zinc-blende SiGe (F-43m), interstitial Mn, an ordered alloy, in its lowest form at each charge
functional: DFT-HSE06
remark: the spin is unsure; a charge isn't stable at this strain; not checked against measurements
formation energy shift for q = 0 under +2% in-plane biaxial strain on (001), energetically preferred orientation: -131 meV

diamond cubic elemental silicon, complex of a hydrogen interstitial defect and indium on a lattice site, in its lowest form at each charge
functional: DFT-HSE06
remark: it may have changed its form
formation energy shift for q = 0 under +2% in-plane biaxial strain on (001), energetically preferred orientation: -322 meV
formation enthalpy change of the defect in charge state 0 with uniaxial loading along [110] to +1% strain, preferred orientation: -85 meV

cubic carbon (C) (Fd-3m), iridium on a lattice site, in its lowest form at each charge
functional: DFT-HSE06
remark: it may have changed its form
E_f(ε) − E_f(0) for charge state q = -1 with EF at the VBM, biaxial strain ε = +2% in the (001) plane, most favorable orientation: -1838 meV

bixbyite diindium trioxide (Ia-3), vacant oxygen site, in its lowest form at each charge
functional: DFT-HSE06
remark: the supercell may bias an open shell's anisotropy; a charge isn't stable at this strain; not checked against measurements
E_f(ε) − E_f(0) for charge state q = +1 with EF at the VBM, biaxial strain ε = +2% in the (001) plane, most favorable orientation: -93 meV

zinc-blende gallium monoarsenide, oxygen interstitial defect, in its lowest form at each charge
functional: DFT-HSE06
remark: it may have changed its form
formation energy shift for q = 0 under +2% in-plane biaxial strain on (001), energetically preferred orientation: -160 meV
formation enthalpy change of the defect in charge state 0 with uniaxial loading along [110] to +1% strain, preferred orientation: -74 meV